{"formula": "Ca2Mg(CO3)3", "sg": "P-3c1, No. 165", "case": "(10-14)-oriented surface", "xc": "DFT-r2SCAN", "surface energy per unit area [J m-2]": 0.54}
{"formula": "K5InSe4", "sg": "P21/m, No. 11", "case": "(023)-oriented surface", "xc": "r2SCAN+rVV10", "remark": "may be polar", "surface energy per unit area [J m-2]": 0.35}
{"formula": "Lu5Zr3Co16", "sg": "P-43m, No. 215", "case": "(110)-oriented surface", "xc": "DFT-r2SCAN", "surface energy per unit area [J m-2]": 2.10}
{"formula": "Cs3AlBi2", "sg": "C2/m, No. 12", "case": "(60-5)-oriented surface", "xc": "r2SCAN+rVV10", "surface energy per unit area [J m-2]": 0.24}
{"formula": "Y2WN4", "sg": "Pnma", "case": "(010) surface", "xc": "DFT-r2SCAN", "surface energy per unit area [J m-2]": 1.32}
{"formula": "LaYNb2O2N4", "sg": "Pmc21, No. 26", "case": "(001)-oriented surface", "xc": "DFT-r2SCAN", "surface energy per unit area [J m-2]": 1.47}
{"formula": "Sc2Si2Se", "sg": "P-6m2", "case": "(10-11) surface", "xc": "DFT-r2SCAN", "surface energy per unit area [J m-2]": 0.84}
{"formula": "Li3Pd2Be13", "sg": "P-6m2, No. 187", "case": "(20-21)-oriented surface", "xc": "DFT-PBEsol", "surface energy per unit area [J m-2]": 1.99}
{"formula": "KMg2BiSe", "sg": "P21/c", "case": "(102) surface", "xc": "r2SCAN+rVV10", "surface energy per unit area [J m-2]": 0.40}
{"formula": "Zr3SeS5", "sg": "Pmn21, No. 31", "case": "(011)-oriented surface", "xc": "r2SCAN+rVV10", "surface energy per unit area [J m-2]": 0.39}
{"formula": "Cs6Ta5ReOCl2F32", "sg": "P1, No. 1", "case": "(101)-oriented surface", "xc": "r2SCAN+rVV10", "surface energy per unit area [J m-2]": 0.16}
{"formula": "TlNbI3Br3", "sg": "R3, No. 146", "case": "(20-25)-oriented surface", "xc": "r2SCAN+rVV10", "surface energy per unit area [J m-2]": 0.17}
{"formula": "CoNiBe2", "sg": "Pmc21", "case": "(111) surface", "xc": "DFT-r2SCAN", "surface energy per unit area [J m-2]": 2.56}
{"formula": "CaCu3Co4O12", "sg": "Im-3, No. 204", "case": "(100)-oriented surface", "xc": "DFT-r2SCAN", "surface energy per unit area [J m-2]": 1.37}
{"formula": "Pd3Pt2In3", "sg": "Cmmm, No. 65", "case": "(110)-oriented surface", "xc": "DFT-r2SCAN", "surface energy per unit area [J m-2]": 1.30}
{"formula": "MnAg3", "sg": "P4/nmm, No. 129", "case": "(110)-oriented surface", "xc": "DFT-r2SCAN", "surface energy per unit area [J m-2]": 1.16}
{"formula": "MoTc2Si", "sg": "P4/mmm, No. 123", "case": "(102)-oriented surface", "xc": "DFT-PBEsol", "surface energy per unit area [J m-2]": 2.74}
{"formula": "Sc4Zr2SiS5", "sg": "C2/m, No. 12", "case": "(131)-oriented surface", "xc": "DFT-r2SCAN", "surface energy per unit area [J m-2]": 0.74}
{"formula": "WMo2Tc", "sg": "Fm-3m, No. 225", "case": "(221)-oriented surface", "xc": "DFT-r2SCAN", "surface energy per unit area [J m-2]": 3.17}
{"formula": "K2TlAsTe3", "sg": "P213, No. 198", "case": "(201)-oriented surface", "xc": "r2SCAN+rVV10", "surface energy per unit area [J m-2]": 0.32}
{"formula": "Pb2WO5", "sg": "C2/m", "case": "(310) surface", "xc": "r2SCAN+U", "surface energy per unit area [J m-2]": 0.35}
{"formula": "HgIn4P4S", "sg": "R3m", "case": "(10-11) surface", "xc": "r2SCAN+rVV10", "surface energy per unit area [J m-2]": 0.92}
{"formula": "Hf3B4Se", "sg": "P-6m2, No. 187", "case": "(0001)-oriented surface", "xc": "DFT-r2SCAN", "surface energy per unit area [J m-2]": 1.18}
{"formula": "Bi6ThO12", "sg": "P1", "case": "(01-2) surface", "xc": "DFT-r2SCAN", "remark": "may be polar", "surface energy per unit area [J m-2]": 0.68}